* the reaction Al(CH3CH(CH2)CH3)(CH3)* → Al(CH3)* + CH3CH(CH2)CH3* on Al-terminated D023-ZrAl3(110): r2SCAN+rVV10//rev-vdW-DF2 (remark: this method puts whole depositions too far uphill) ΔE_rxn (species adsorbed separately) -0.15 eV
* reaction Al(N(CH3)2)Cl2* → Al(N(CH3)2)Cl* + Cl* on Al/Cu-terminated η2-CuAl(001) (axes b < c < a): optB88-vdW//rev-vdW-DF2 (remark: this method puts whole depositions too far uphill) ΔE_rxn (species adsorbed separately) -0.01 eV
* the reaction Ni(iPr-amd)2* → Ni(CH3CH(CH3)NC(CH3)NC(CH3)CH3)(iPr-amd)* + H* on Al/Ni-terminated NiAl(110) precovered with 8.5 H per nm², 1.64 nm² cell, iPr-amd: N,N'-diisopropylacetamidinate: harmonic transition-state theory on r2SCAN+rVV10//rev-vdW-DF2 (remark: the same calculation in rev-vdW-DF2 missed its lab check on clean surfaces' barriers; the barrier may be far too high, as the path may not begin at the reactant's lowest pose; the surface itself rearranges; any barrier to entering the layer is left out; may be too fast, as any rise to the separated fragments isn't counted) log10 of the reactive sticking coefficient at 300 °C, neglecting site blocking by the layer -2.5
* substitutional Co on a Ti site at the C54 TiSi2(001)/bilayer graphene coincidence interface, one solute atom per 0.59 nm² of interface, 1:4 surface-cell coincidence, in-plane rotation of 0.1°, in-plane strains of -2.8% and -3.4% in the graphene, a the shortest and c the longest lattice vector: r2SCAN+rVV10 (remark: not checked against measurements; an idealized interface, with no sites tried inside the graphene) energy change on moving the solute from a substitutional site in bulk TiSi2 to the most stable segregation site -1.19 eV
* single W adatom on bare Si0.5Ge0.5(100), with buckled dimers (p(2×2)), including reactive configurations with the surface: HSE06+D3(BJ)//r2SCAN+rVV10 (remark: the same calculation in r2SCAN+rVV10 missed its lab check; may include a change of the surface itself; it reacts with the surface, and a lower structure may well be missing) atomic binding energy to the surface, referenced to the atom in vacuum (positive if bound) 5.25 eV
* reaction AlCpCl2* → AlCpCl* + Cl* on Al/Cu-terminated θ-CuAl2(101): harmonic transition-state theory on RPBE//rev-vdW-DF2 log10 of the forward rate constant in s⁻¹ at 200 °C 12.8, log10 of the forward rate constant in s⁻¹ at 300 °C 12.9, log10 of the forward rate constant in s⁻¹ at 400 °C 12.9, log10 of the backward rate constant in site⁻¹ s⁻¹ at 300 °C and unit coverages 11.0, log10 of the reactive uptake coefficient per gas-surface collision at T = 300 °C -0.9
* ordered GeSe0.75S0.25 (P-1, No. 2), N-for-Se substitution (N_Se), alloy with ordered site occupancy, 2i crystallographic site with 3 adjacent germanium atoms, 2.56 Å away on average: hybrid DFT (HSE06) nearest-neighbour N–Ge distance, charge state 0 1.87 Å, off-centre displacement of the N atom at charge 0 0.52 Å, nearest-neighbour N–Ge distance, charge state -1 1.91 Å, off-centre displacement of the N atom at charge -1 0.50 Å
* β-Si3N4(0001) covered with NH2 (6.0 nm⁻²) and NH (6.0 nm⁻²), band of the N-H stretch of weakly hydrogen-bonded NH bonded to two Si (mixed with the antisymmetric N-H stretch of weakly hydrogen-bonded NH2 bonded to Hf and Si; one mode per cell) at the reacting site after the step N-H* + Hf(NMe2)4 → N-Hf(NMe2)3* + HNMe2, 1.5 nm² surface cell: rev-vdW-DF2 (remark: the product may have lower forms) mean bond length ⟨r⟩ of the stretching bonds 1.022 Å
* clean AlN(10-10), surface Al atom (bonded to 3 N, and to C of the adsorbate; 0.1 Å above the adsorbate-free surface's top heavy atom) beside the adsorbed product of the step ZnEt2 → ZnEt* + Et*, surface concentration Γ = 1.08 nm⁻²: r2SCAN ΔSCF on r2SCAN+rVV10 geometries (remark: its lab check passed, but had no case like this; its calibration, in a metal, may not carry over; the product may have lower forms) BE(Al 2p3/2) relative to E_vac of the surface prior to adsorption (single-line experimental calibration) 77.53 eV
* gas-phase dissociative ionization e⁻ + YCl3(OMe2) → YCl2(OMe2) + Cl⁺ + 2 e⁻: CCSD(T)//ωB97X-D3(BJ) (remark: not checked against measurements) thermochemical threshold Eth(0 K) 18.55 eV
* polar Pca2_1 ZrO2(001) slab between the Ti faces of two TiN(111) electrodes shorted together, 8 cation planes thick, rock-salt TiN strained to fit the film, abrupt single-domain model, polarization counted from cubic fluorite, with 1/2 F added for each outermost cation at its top interface: LDA on r2SCAN+rVV10 geometries (remark: not checked against measurements; a band edge is near the Fermi level in r2SCAN+rVV10, so carriers may spill into the film; electrons in the film probably pin an interface's barrier) change in mean electron barrier of both interfaces on polarization reversal (Pup − P_down) 0.26 eV
* hydroxylated (-111) surface of monoclinic HfO2 with 2.3 terminal and 2.3 bridging OH groups per nm², Si atom (in Br3Si; bonded to 3 Br, and to 2 O of the surface) of reacted SiBr4 (split into Br3Si (on Hf and O) and Br (on Hf)), surface concentration Γ = 0.76 nm⁻²: r2SCAN ΔSCF on r2SCAN+rVV10 geometries (remark: its lab check passed, but had no case like this; other products may be lower) BE(Si 2p3/2) relative to E_vac of the surface prior to adsorption (single-line experimental calibration) 108.14 eV